IrO₂ [P4₂/mnm, #136], Cu solute, chemical potentials bounded by the elemental phases or spontaneous vacancy formation, competing compounds not considered; PBEsol on r²SCAN geometries (remark: the same calculation in r2SCAN missed its lab check; a structure wasn't relaxed in its final electronic state; this route is in doubt); activation energy for Ir-vacancy-mediated diffusion at equilibrium under Ir-rich conditions, referenced to the most stable site 7.46 eV; activation energy for Ir-vacancy-mediated diffusion at equilibrium under O-rich conditions, referenced to the most stable site 4.81 eV